DFT results

| compound | symmetry | system | method | remark | result |
|---|---|---|---|---|---|
| pair of neutral Ti and Ge atoms in vacuum | - | lowest-energy electronic solution found, classical scattering integral over the repulsive part of the pair potential, energy as ECM | scalar-relativistic ωB97M-V | not checked against measurements | momentum-transfer cross section (at 100 eV) 3.72 Å²; momentum-transfer cross section (at 300 eV) 2.23 Å²; momentum-transfer cross section (at 1000 eV) 1.12 Å²; momentum-transfer cross section (at 3000 eV) 0.566 Å² |
| uncovered monoclinic ZrO2 (-111) | - | ligand transfer O* + NbCl5 → O-NbCl4* + Cl*, which hands Cl to a top Zr atom (originally bonded to 6 O), 1.33 nm² supercell | transition-state theory on r2SCAN+rVV10 | not checked against measurements; a higher saddle may lie on the way | log10 of the rate constant of crossing the barrier in s⁻¹ (from the adsorbed state, 150 °C) 7.6; log10 of the rate constant of crossing the barrier in s⁻¹ (from the adsorbed state, 250 °C) 8.5; log10 of the rate constant of crossing the barrier in s⁻¹ (from the adsorbed state, 350 °C) 9.2 |
| electron-induced heterolysis Hf(NCO)3 → Hf(NCO)2⁺ + NCO⁻ in the gas phase | - | - | PBE0-D3(BJ)//ωB97X-D3(BJ) | not checked against measurements | thermochemical threshold energy at 0 K 8.91 eV |
| TS2 (aqueous Ge–Si cleavage by OH⁻, GeH(GeH3)2-SiH3 cluster model of SiGe) | - | 3 further explicit waters, etchant at 1 mol/L, direct path with no adduct; at this point: H transfer | ωB97M-V/SMD//B3LYP-D4 | - | intrinsic atomic orbital charge on the central Ge 0.55 e; intrinsic atomic orbital charge on the leaving Si 0.02 e |
| wurtzite AlN with Sc on 25% of the cation sites | - | (0001) film at 0% biaxial strain, one quasi-random Al36Sc12N48 cell, uniform polarization reversal through the layered hexagonal structure | r2SCAN+rVV10 | this method missed its lab check; real films switch at far lower fields | intrinsic coercive field from the path's steepest slope (forward) 27.1 MV/cm; intrinsic coercive field from the path's steepest slope (backward) 26.6 MV/cm |
| unsupported 6-cation-layer (001) slab cleaved from ferroelectric o-HfO2 (Pca21) | - | polar axis c, 1×2 cell, with 2 × (OH⁻ added on the positive face and H⁺ added on the negative face), doped with 1 Nb for Hf and 1 N for O per 52 Å² cell, dopants in the outermost cation layer at the polarization's positive face | r2SCAN on r2SCAN+rVV10 geometries | not checked against measurements; includes a lasting rearrangement of the host | solution energy (taking up monoclinic NbON and giving off monoclinic HfO2) -0.715 eV per Nb |
| Ge | Fd-3m | in shear on (110) along [001], other stresses relaxed | DFT (r2SCAN) | - | strain energy (at 1.4% shear strain) 0.9 meV/atom; strain energy (at 3.5% shear strain) 5.8 meV/atom; strain energy (at 7% shear strain) 23.1 meV/atom; strain energy (at 10.5% shear strain) 51.4 meV/atom; strain energy (at 14% shear strain) 89.7 meV/atom; strain energy (at 17.5% shear strain) 138.0 meV/atom |
| elementary step AlF* → Al* + F* on Al/Co-terminated CoAl(110) | - | - | RPBE//rev-vdW-DF2 | this method puts whole depositions too far uphill | reaction energy (each species adsorbed separately) 1.63 eV |